First-principles data

NbHf4C2N3(010) in Cm, monoclinic, 9.0 Å thick | r2SCAN | work function: 2.51 eV
InScFr2Cl6 in Fm-3m, cubic, neutral Fr self-interstitial (Fr_i), cell size N_atoms = 30 | SCAN+rVV10 (remark: doubtful: the moment doesn't fit the electron count, so bands are partly filled on this k-mesh) | net spin magnetic moment per cell: 0.671 μB | highest spin magnetic moment among all atomic sites: 0.455 μB
Hf4C3(10-11) in R-3m, rhombohedral, 8.5 Å thick | N12 (remark: doubtful: it includes the strain energy of another functional's geometry) | E_surf: 3.38 J/m²
PdNiF2 in R-3m | HSE06 | electronic DOS in a window of about ±0.2 eV centered on the Fermi energy: 0.256 states/eV per atom | spin polarization around the Fermi energy: -73.68 % | highest spin magnetic moment among all atomic sites: 1.692 μB